According to DFT-r2SCAN, Ta₂Ge (space group I4/mcm) has a density of 14.37 g/cm^3, a decomposition energy ΔEd (compound minus competing phases) of 59 meV per atom, a cohesive energy per atom of 6.93 eV/atom and an electronic density of states at the Fermi level N(EF) of 0.59 per eV per atom. According to Meep, on r²SCAN, ScSi2 (space group Cmcm) has an image contrast of the mask's dense lines of 91.8 % and a mask ΔBF between two pitches of 10.1 nm. According to AMSET without the carriers' screening of phonons (r²SCAN's bands fitted to HSE06's, with spin-orbit coupling), Mg₂CdZn₂Te₅ (space group I4̄m2) has a μp at 900 K from AMSET of 7 cm²/Vs, an AMSET power factor S²σ at optimal hole doping at 900 K of 8.5 μW/(cm K²), a Seebeck coefficient calculated with AMSET at 900 K and a hole concentration of 10¹⁹ cm⁻³ of 452 μV/K, a peak p-type ZT at 900 K with an assumed lattice thermal conductivity of 0.55, a hole mobility μh at 900 K along the second-highest-mobility axis (AMSET) of 10 cm²/Vs and an inverse hole lifetime due to polar phonons in the impurity-free crystal at 900 K of 228.1 per ps. At the r²SCAN+rVV10 level, the AgPbI₃(041) surface (space group Cmc2₁) shows a surface energy γ of 0.20 J m-2. At the DFT-HSE06 level, Ca₂OS (space group Pmmn) shows a calculated VBM–CBM gap of 3.57 eV. At the G0W0 with spin-orbit coupling level, MgAl2GeN4 (space group Pmn21) shows a calculated VBM–CBM gap of 5.48 eV. At the r²SCAN, of the electrons alone, at long wavelengths level, Cu₂Ga₂TeS₃ (space group C2) shows a linear birefringence of 0.028 and an index of refraction of 2.919. According to DFT-r2SCAN, RhAs₂O₆ (space group P4₂/mnm) has a mean atomic volume of 10.2 A^3/atom. At the DFT-r2SCAN level, the SbP₃O₉(312̄) surface (space group Cc) shows a surface energy γ of 0.67 J m-2. According to DFT-r2SCAN, TlYSe₄ (space group P4/nbm) has a magnetic moment of 0.00 μ_B/atom. At the DFT-r2SCAN level, the (111) surface of Ba3LaAu4 (space group P4/mmm) shows an electron work function of 2.39 eV. At the DFT-r2SCAN level, DyAl₂Si₂ (space group P3̄m1) (remark: 4f moments left out) shows a magnetic moment of 0.00 μ_B/atom.